First-principles data

[r²SCAN+rVV10] SrNdAlO4 in I4mm: heat of formation = -3.51 eV/atom